Simulation summary

## La<sub>2</sub>Zn<sub>2</sub>Al<sub>3</sub> (space group Cmcm)
LDA results
bulk modulus K: 70 GPa

## Sc<sub>4</sub>P<sub>3</sub>N (space group Pm-3m)
PBEsol results
bulk modulus K: 115 GPa

## Zr<sub>2</sub>RuRh (space group Amm2)
PET-OMAD-S (machine-learned potential) results
bulk modulus K: 170 GPa

## Na4Lu4SeS7 (space group R3m)
PET-OMAD-S (machine-learned potential) results
bulk modulus K: 51 GPa

## Au<sub>3</sub>AgSn<sub>3</sub> (space group R-3)
PBEsol results
bulk modulus K: 67 GPa

## NaBC (space group P-6m2)
GAM results
bulk modulus K: 135 GPa

## TaTi<sub>2</sub>Fe<sub>3</sub>As<sub>3</sub> (space group Amm2)
PET-OMat-S (machine-learned potential) results
bulk modulus K: 163 GPa

## YBO<sub>2</sub>Se (space group Cmc2<sub>1</sub>)
PBEsol results
bulk modulus K: 56 GPa

## monoclinic LiNaSe2Zn (space group C2/m)
SevenNet-0 (machine-learned potential) results
bulk modulus K: 22 GPa

## ordered In<sub>0.75</sub>Ga<sub>0.25</sub>As<sub>0.5</sub>Sb<sub>0.5</sub> (space group C2/m)
PET-MAD-S 1.6 (machine-learned potential) results
bulk modulus K: 54 GPa

## Ba2SnP2 (space group P21/c)
PET-MAD-S 1.6 (machine-learned potential) results
bulk modulus K: 36 GPa

## Cs2TaBr6 (space group P-3m1)
PBEsol results
bulk modulus K: 12 GPa

## B19 TiAu
MACE-MPA-0 (machine-learned potential) results
bulk modulus K: 135 GPa

## Sr<sub>2</sub>CuAsO (space group P2<sub>1</sub>/m)
PBEsol results
bulk modulus K: 63 GPa

## Fe<sub>4</sub>Co<sub>3</sub>Ni<sub>9</sub> (space group R-3m)
r²SCAN results
bulk modulus K: 210 GPa

## BaPdZn<sub>2</sub> (space group Cmcm)
PBEsol results
bulk modulus K: 49 GPa

## Zr<sub>2</sub>B (space group C2/m)
SevenNet-l3i5 (machine-learned potential) results
bulk modulus K: 122 GPa

## Ge<sub>2</sub>CSn<sub>3</sub>Si<sub>2</sub> (space group Cm)
GFN1-xTB (tight binding) results
bulk modulus K: 82 GPa

## ordered Hf<sub>0.5</sub>Ti<sub>1.5</sub>VSi<sub>2</sub>Ge (space group Pmm2)
PBEsol results
bulk modulus K: 145 GPa

## Ti<sub>2</sub>Pd<sub>2</sub>Ag (space group P4/mbm)
PBEsol results
bulk modulus K: 154 GPa

## BaMgAu<sub>2</sub> (space group R-3m)
PBEsol results
bulk modulus K: 48 GPa

## RuRh<sub>3</sub>Co<sub>2</sub> (space group P3m1)
MACE-MPA-0 (machine-learned potential) results
bulk modulus K: 252 GPa

## Sr<sub>2</sub>La<sub>2</sub>MgIn<sub>3</sub> (space group R3m)
PET-MAD-S 1.6 (machine-learned potential) results
bulk modulus K: 37 GPa

## In<sub>8</sub>Sn (space group I4/mmm)
PET-OMAD-S (machine-learned potential) results
remark: doubtful: it relaxed to a cell whose proportions differ from the given one's by over 8%
bulk modulus K: 42 GPa